First-principles data

| Compound | Symmetry | Theory | Result |
|---|---|---|---|
| TiIrPtZn | I-4m2 | r2SCAN | bare conduction-electron plasma energy E_p 5.25 eV; minimum Drude plasma frequency over polarization directions 2.91 eV; energy of the lowest-lying plasmon 13.66 eV; solar absorptance of an opaque sample 43 %; visible light transmittance of a 10 nm film 15 %; spectral width of the indefinite-permittivity range 0.84 eV |
| La3Pt7Au2 | R-3m | r2SCAN | bare conduction-electron plasma energy E_p 2.76 eV; minimum Drude plasma frequency over polarization directions 2.58 eV; plasmonic FOM (−Re ε/Im ε) at 633 nm 0.04; solar absorptance of an opaque sample 41 %; visible light transmittance of a 10 nm film 22 %; spectral width of the indefinite-permittivity range 0.00 eV |
| ZrCu3Ga | P21/m | r2SCAN | bare conduction-electron plasma energy E_p 3.95 eV; minimum Drude plasma frequency over polarization directions 2.91 eV; energy of the lowest-lying plasmon 14.57 eV; plasmonic FOM (−Re ε/Im ε) at 633 nm 0.21; solar absorptance of an opaque sample 40 %; visible light transmittance of a 10 nm film 28 % |
| ScMgGa3 | Cmcm | r2SCAN | bare conduction-electron plasma energy E_p 4.29 eV; minimum Drude plasma frequency over polarization directions 2.19 eV; energy of the lowest-lying plasmon 14.61 eV; plasmonic FOM (−Re ε/Im ε) at 633 nm 0.08; solar absorptance of an opaque sample 36 %; visible light transmittance of a 10 nm film 17 % |
| ScTiCo | P-62m | r2SCAN | bare conduction-electron plasma energy E_p 2.87 eV; minimum Drude plasma frequency over polarization directions 2.26 eV; energy of the lowest-lying plasmon 13.60 eV; solar absorptance of an opaque sample 46 %; visible light transmittance of a 10 nm film 20 %; spectral width of the indefinite-permittivity range 0.00 eV |
| Ba4Al3Si5 | P-6m2 | r2SCAN | bare conduction-electron plasma energy E_p 3.49 eV; minimum Drude plasma frequency over polarization directions 1.65 eV; energy of the lowest-lying plasmon 11.33 eV; solar absorptance of an opaque sample 57 %; visible light transmittance of a 10 nm film 42 %; spectral width of the indefinite-permittivity range 0.15 eV |
| YRh2B | Cmcm | r2SCAN | bare conduction-electron plasma energy E_p 3.00 eV; minimum Drude plasma frequency over polarization directions 2.87 eV; energy of the lowest-lying plasmon 9.66 eV; solar absorptance of an opaque sample 43 %; visible light transmittance of a 10 nm film 22 %; spectral width of the indefinite-permittivity range 0.00 eV |
| ScMg2Zn6 | P6/mmm | r2SCAN | bare conduction-electron plasma energy E_p 5.52 eV; minimum Drude plasma frequency over polarization directions 4.97 eV; energy of the lowest-lying plasmon 12.89 eV; plasmonic FOM (−Re ε/Im ε) at 633 nm 0.98; solar absorptance of an opaque sample 27 %; visible light transmittance of a 10 nm film 23 % |
| Y2IrAu3Ga4 | P-4m2 | r2SCAN | bare conduction-electron plasma energy E_p 4.65 eV; minimum Drude plasma frequency over polarization directions 4.55 eV; energy of the lowest-lying plasmon 14.20 eV; plasmonic FOM (−Re ε/Im ε) at 633 nm 0.22; solar absorptance of an opaque sample 40 %; visible light transmittance of a 10 nm film 29 % |
| VCrC2 | R-3m | r2SCAN | bare conduction-electron plasma energy E_p 2.72 eV; energy of the lowest-lying plasmon 12.51 eV; solar absorptance of an opaque sample 43 %; visible light transmittance of a 10 nm film 15 %; mean ε2 over 800–2500 nm (interband only, no Drude term) 39 |
| Ni8As2P | C2/m | r2SCAN | bare conduction-electron plasma energy E_p 3.26 eV; minimum Drude plasma frequency over polarization directions 2.67 eV; energy of the lowest-lying plasmon 20.36 eV; plasmonic FOM (−Re ε/Im ε) at 633 nm 0.21; solar absorptance of an opaque sample 42 %; visible light transmittance of a 10 nm film 29 % |
| Ca5Mg2Ga | Pbam | r2SCAN | bare conduction-electron plasma energy E_p 2.83 eV; minimum Drude plasma frequency over polarization directions 2.64 eV; energy of the lowest-lying plasmon 9.92 eV; plasmonic FOM (−Re ε/Im ε) at 633 nm 1.2; solar absorptance of an opaque sample 29 %; visible light transmittance of a 10 nm film 48 % |
| Mg2Pd4In3 | P-3m1 | r2SCAN | bare conduction-electron plasma energy E_p 7.10 eV; minimum Drude plasma frequency over polarization directions 6.55 eV; energy of the lowest-lying plasmon 11.98 eV; plasmonic FOM (−Re ε/Im ε) at 633 nm 0.55; solar absorptance of an opaque sample 29 %; visible light transmittance of a 10 nm film 43 % |
| MgNi3N | Pm-3m | r2SCAN | bare conduction-electron plasma energy E_p 3.43 eV; energy of the lowest-lying plasmon 7.13 eV; solar absorptance of an opaque sample 51 %; visible light transmittance of a 10 nm film 40 %; mean ε2 over 800–2500 nm (interband only, no Drude term) 16 |
| LaMg4Ni2 | Cmmm | r2SCAN | bare conduction-electron plasma energy E_p 4.68 eV; minimum Drude plasma frequency over polarization directions 4.27 eV; energy of the lowest-lying plasmon 11.61 eV; plasmonic FOM (−Re ε/Im ε) at 633 nm 0.64; solar absorptance of an opaque sample 29 %; visible light transmittance of a 10 nm film 24 % |
| Rh2PdZn4 | I4/mmm | r2SCAN | bare conduction-electron plasma energy E_p 4.26 eV; minimum Drude plasma frequency over polarization directions 3.65 eV; energy of the lowest-lying plasmon 12.87 eV; plasmonic FOM (−Re ε/Im ε) at 633 nm 0.09; solar absorptance of an opaque sample 42 %; visible light transmittance of a 10 nm film 24 % |
| La3YS4 | Cmmm | r2SCAN | bare conduction-electron plasma energy E_p 5.31 eV; energy of the lowest-lying plasmon 12.01 eV; plasmonic FOM (−Re ε/Im ε) at 633 nm 1.6; solar absorptance of an opaque sample 34 %; visible light transmittance of a 10 nm film 74 %; spectral width of the indefinite-permittivity range 0.00 eV |
| La5Rh3In2 | I213 | r2SCAN | bare conduction-electron plasma energy E_p 1.73 eV; energy of the lowest-lying plasmon 11.07 eV; solar absorptance of an opaque sample 47 %; visible light transmittance of a 10 nm film 24 %; mean ε2 over 800–2500 nm (interband only, no Drude term) 34 |
| TlOsOBr4 | C2/m | r2SCAN+rVV10 | bare conduction-electron plasma energy E_p 2.29 eV; minimum Drude plasma frequency over polarization directions 0.87 eV; energy of the lowest-lying plasmon 2.94 eV; optical transparency window width ΔE above the plasmon 0.00 eV; solar absorptance of an opaque sample 67 %; visible light transmittance of a 10 nm film 76 % |
| Ca2Ag2Al | Immm | r2SCAN | bare conduction-electron plasma energy E_p 4.41 eV; minimum Drude plasma frequency over polarization directions 2.96 eV; energy of the lowest-lying plasmon 3.48 eV; optical transparency window width ΔE above the plasmon 0.00 eV; plasmonic FOM (−Re ε/Im ε) at 633 nm 1.3; solar absorptance of an opaque sample 26 % |
| Y3Cu2In4 | C2/m | r2SCAN | bare conduction-electron plasma energy E_p 3.45 eV; minimum Drude plasma frequency over polarization directions 3.16 eV; energy of the lowest-lying plasmon 12.48 eV; plasmonic FOM (−Re ε/Im ε) at 633 nm 0.09; solar absorptance of an opaque sample 46 %; visible light transmittance of a 10 nm film 33 % |
| Hf4Ni2SbP | Pm | r2SCAN | bare conduction-electron plasma energy E_p 2.87 eV; minimum Drude plasma frequency over polarization directions 1.73 eV; energy of the lowest-lying plasmon 18.22 eV; solar absorptance of an opaque sample 49 %; visible light transmittance of a 10 nm film 34 %; spectral width of the indefinite-permittivity range 0.00 eV |
| Sc3Al4 | Immm | r2SCAN | bare conduction-electron plasma energy E_p 3.81 eV; minimum Drude plasma frequency over polarization directions 2.78 eV; energy of the lowest-lying plasmon 14.77 eV; solar absorptance of an opaque sample 44 %; visible light transmittance of a 10 nm film 26 %; spectral width of the indefinite-permittivity range 0.00 eV |
| CsSn4O8 | I4/m | r2SCAN | bare conduction-electron plasma energy E_p 2.46 eV; minimum Drude plasma frequency over polarization directions 1.89 eV; energy of the lowest-lying plasmon 1.68 eV; interband absorption onset energy 5.20 eV; optical transparency window width ΔE above the plasmon 3.52 eV; solar absorptance of an opaque sample 70 % |
| Sn5AsTe4 | I4 | r2SCAN+rVV10 | bare conduction-electron plasma energy E_p 4.08 eV; minimum Drude plasma frequency over polarization directions 3.47 eV; energy of the lowest-lying plasmon 15.03 eV; plasmonic FOM (−Re ε/Im ε) at 633 nm 0.46; solar absorptance of an opaque sample 34 %; visible light transmittance of a 10 nm film 12 % |
| Sr2Pt4SnBi3 | P-4m2 | r2SCAN+rVV10 | bare conduction-electron plasma energy E_p 4.13 eV; minimum Drude plasma frequency over polarization directions 2.37 eV; energy of the lowest-lying plasmon 11.66 eV; plasmonic FOM (−Re ε/Im ε) at 633 nm 0.27; solar absorptance of an opaque sample 42 %; visible light transmittance of a 10 nm film 34 % |
| K3MnRe2O9 | P-3m1 | r2SCAN+U | bare conduction-electron plasma energy E_p 2.05 eV; minimum Drude plasma frequency over polarization directions 1.59 eV; energy of the lowest-lying plasmon 1.08 eV; optical transparency window width ΔE above the plasmon 0.00 eV; solar absorptance of an opaque sample 78 %; visible light transmittance of a 10 nm film 89 % |
| BaLa(BO3)2 | R-3 | r2SCAN | bare conduction-electron plasma energy E_p 0.90 eV; minimum Drude plasma frequency over polarization directions 0.65 eV; energy of the lowest-lying plasmon 0.58 eV; optical transparency window width ΔE above the plasmon 0.33 eV; solar absorptance of an opaque sample 89 %; visible light transmittance of a 10 nm film 98 % |
| LaCuAu11 | C2/m | r2SCAN | bare conduction-electron plasma energy E_p 4.56 eV; minimum Drude plasma frequency over polarization directions 3.91 eV; plasmonic FOM (−Re ε/Im ε) at 633 nm 0.72; solar absorptance of an opaque sample 32 %; visible light transmittance of a 10 nm film 33 %; spectral width of the indefinite-permittivity range 0.00 eV |
| ordered Hf0.5Ti1.5Cu | P4mm | r2SCAN | bare conduction-electron plasma energy E_p 3.20 eV; minimum Drude plasma frequency over polarization directions 2.48 eV; energy of the lowest-lying plasmon 15.44 eV; solar absorptance of an opaque sample 40 %; visible light transmittance of a 10 nm film 16 %; spectral width of the indefinite-permittivity range 0.00 eV |
| Ca3Ir2Ge3 | Cmcm | r2SCAN | bare conduction-electron plasma energy E_p 3.04 eV; minimum Drude plasma frequency over polarization directions 1.55 eV; energy of the lowest-lying plasmon 14.75 eV; plasmonic FOM (−Re ε/Im ε) at 633 nm 0.02; solar absorptance of an opaque sample 46 %; visible light transmittance of a 10 nm film 36 % |
| CaMnCoSi2 | I-4m2 | r2SCAN | bare conduction-electron plasma energy E_p 3.29 eV; minimum Drude plasma frequency over polarization directions 3.21 eV; energy of the lowest-lying plasmon 16.74 eV; solar absorptance of an opaque sample 50 %; visible light transmittance of a 10 nm film 28 %; spectral width of the indefinite-permittivity range 0.00 eV |